molybdenum triboride (MoB3) (space group C2/m)
functional: LDA
DOS within ~0.2 eV of EF: 0.309 states/eV per atom

TaHfV2N4 (space group Pmm2), on the lattice of TaNbV2N4
functional: r²SCAN+SOC
DOS within ~0.2 eV of EF: 0.511 states/eV per atom

Pt2Au3 (space group R-3m), +2% biaxial strain parallel to (0001), zero out-of-plane strain
functional: r²SCAN+rVV10
DOS within ~0.2 eV of EF: 0.464 states/eV per atom

ordered Hf0.5Zr0.5TaSi (space group Fmm2)
functional: r²SCAN
DOS within ~0.2 eV of EF: 0.515 states/eV per atom
free-carrier plasma energy averaged over all directions: 4.048 eV
orientation-averaged ρλ product: 14.58 10⁻¹⁶ Ω m²

Nb3MoSi2Ge2 (space group Pmm2)
functional: WC
DOS within ~0.2 eV of EF: 0.501 states/eV per atom

Sc2Ti4C3 (space group C2/m), on the lattice of Zr4Sc2C3
functional: LDA
DOS within ~0.2 eV of EF: 0.828 states/eV per atom

SrIrGe3 (space group I4mm)
functional: r²SCAN+rVV10
DOS within ~0.2 eV of EF: 0.327 states/eV per atom

NbZr2Zn3 (space group P4/mmm)
functional: HISS
DOS within ~0.2 eV of EF: 0.272 states/eV per atom

ZnZr6Sn (space group P-6m2)
functional: PBEsol
DOS within ~0.2 eV of EF: 0.855 states/eV per atom
shear modulus (VRH average): 43.16 GPa
isotropic Young's modulus in the Voigt–Reuss–Hill (VRH) scheme: 114.1 GPa
elastic constant C11: 162.4 GPa
elastic constant C12: 91.05 GPa
elastic constant C13: 66.29 GPa

Ta2W2CN3 (space group Pmm2)
functional: PBEsol
DOS within ~0.2 eV of EF: 0.305 states/eV per atom
shear modulus (VRH average): 228.2 GPa
isotropic Young's modulus in the Voigt–Reuss–Hill (VRH) scheme: 569.6 GPa
Poisson's ratio (Voigt–Reuss–Hill average): 0.248
polycrystalline longitudinal sound velocity: 6.589 km s⁻¹
transverse sound velocity vt of the polycrystalline aggregate: 3.815 km s⁻¹

PdAu2Zn2 (space group R-3m), -1.5% biaxial strain parallel to (0001), zero out-of-plane strain
functional: HSE06
DOS within ~0.2 eV of EF: 0.170 states/eV per atom
E_strain: 7.795 meV/atom
⟨σ∥⟩ (tension positive): -5.509 GPa

Ba2Mn2FeCoP4 (space group C222), pressurized to 3 GPa
functional: r²SCAN
DOS within ~0.2 eV of EF: 0.655 states/eV per atom

Ni3Sn (space group P6_3/mmc), ε_biax = -0.8% in the (0001) plane
functional: r²SCAN
DOS within ~0.2 eV of EF: 0.566 states/eV per atom
E_strain: 1.777 meV/atom
⟨σ∥⟩ (tension positive): -2.879 GPa

ordered Hf0.25Ti0.75N (space group Pmmm)
functional: optPBE-vdW
DOS within ~0.2 eV of EF: 0.413 states/eV per atom

MoCo3 (space group P6_3/mmc), in the MoRh3 lattice
functional: PBEsol
DOS within ~0.2 eV of EF: 1.025 states/eV per atom
spin polarization near the Fermi level: -4.64 %
maximum spin magnetic moment on a single atom: 0.627 μB

K6Cd3O (space group C2/m)
functional: LDA
DOS within ~0.2 eV of EF: 0.524 states/eV per atom